DFT results

Calculations on interstitial Pt in 4H-SiC (P63mc) (4H polytype, charge -1, spin 1/2, about C1 symmetry, nucleus: C with 4 Si at 1.81 to 1.89 Å, 1.81 Å from the atom with the most spin) with r2SCAN on HSE06 geometries (remark: in a test radical the isotropic part was over 25% off the all-electron value) yield an isotropic HFCC for ¹³C of 35.5 MHz and a ¹³C anisotropic hyperfine parameter b (A∥ = a + 2b) of 4.33 MHz.